Calculated properties

When a carbon dopant on an oxygen site neighboring hydrogen in an interstitial position in monoclinic gallium sesquioxide (on O bonded to 3 Ga at 1.91 Å on average, magnetization 1 μB per cell at charge 0 and 0 μB per cell at charge -1) is calculated with HSE (remark: one charge is never the lowest (negative U); such values missed their lab check), the relaxation energy (charge 0, from the geometry of charge -1) is 1.09 eV, the Huang Rhys factor (charge 0, from the geometry of charge -1) is 26, the effective phonon energy (charge 0, along the 0/-1 configuration coordinate) is 36 meV, the relaxation energy (charge -1, from the geometry of charge 0) is 1.15 eV, the Huang Rhys factor (charge -1, from the geometry of charge 0) is 26 and the effective phonon energy (charge -1, along the 0/-1 configuration coordinate) is 39 meV.

We ran HSE on a tungsten dopant on a hafnium site neighboring a missing hafnium atom in m-hafnium(IV) oxide (total spin moment of 0 μB in the -2 charge state and 1 μB in the -3 charge state) (remark: such values missed their lab check) and found that its relaxation energy (charge -2, from the geometry of charge -3) is 0.99 eV, its Huang Rhys factor (charge -2, from the geometry of charge -3) is 21, its effective phonon energy (charge -2, along the -2/-3 configuration coordinate) is 41 meV, its relaxation energy (charge -3, from the geometry of charge -2) is 0.95 eV, its Huang Rhys factor (charge -3, from the geometry of charge -2) is 20 and its effective phonon energy (charge -3, along the -2/-3 configuration coordinate) is 41 meV.